Simulation summary

[MACE-MPA-0 (machine-learned potential)] trigonal Fe7GaAl4 (P-3m1) (remark: without LO-TO splitting): maximum zone-center phonon frequency (no LO-TO splitting) = 327 cm^-1
[PET-OMAD-S (machine-learned potential)] AgZn5 (P-62m) (remark: without LO-TO splitting): maximum zone-center phonon frequency (no LO-TO splitting) = 221 cm^-1